Calculated properties

When the aqueous complexation of [Cr(H2O)6]³⁺ with the dianion C3H2O4²⁻ yielding [Cr(C3H2O4)(H2O)4]⁺ plus 2 H2O (ligand, in any protonation state: malonate) is calculated with PBE0-D3(BJ)/SMD//B3LYP-D4 with no outer waters (remark: the same calculation in ωB97M-V/SMD missed its lab check; the method's mean absolute error on like measurements is 8.8 log units), the log10 of the association constant at 25 °C is 28.3.
When gaseous As2 (name: diarsenic) is calculated with ωB97M-V//ωB97X-D3(BJ), the As 4p component of the MO hosting the attached electron after geometry relaxation of the anion is 97 % and the r.m.s. radius of the attached electron's orbital in the geometry-optimised anion is 2.2 Å.
When Cl* on clean Ru(0001) (coverage 0.99 per nm²) is calculated with r2SCAN+rVV10, the shortest interfacial Cl-Ru bond, adsorbate Cl to substrate Ru is 2.46 Å.
We ran r2SCAN+rVV10 on Ti-doped monoclinic HfO2 (P21/c) with 12.5% of cation sites substituted (clamped to the polar phase's (111) plane at 0% biaxial strain, in its own lowest orientation, one quasi-random Hf28Ti4O64 cell) (remark: not checked against measurements; the monoclinic phase is strongly distorted) and found that its minimum pseudocubic lattice parameter is 5.013 Å, its pseudocubic lattice parameter bpc, with apc ≤ bpc ≤ cpc is 5.124 Å and its longest pseudocubic lattice parameter is 5.367 Å.